First-principles data

Tl4Na2RbI7 (#139) / hybrid DFT (HSE06) / computed smallest valence-to-conduction band separation at the same k-point 3.14 eV / computed E_gap with SO coupling 2.67 eV / calculated density 5.03 g/cm^3 / formation energy with respect to competing phases 17 meV per atom
Ba2TaGaAs4 (I-4), (101) surface / DFT (r2SCAN) (remark: may be polar) / specific surface energy 0.5 J m⁻²
AlTi3GeSi4 (#36) / DFT (r2SCAN) / mean atomic volume 15 A^3/atom
LaKF4 (#174) / DFT (r2SCAN) / magnetic moment 0.0 μB per atom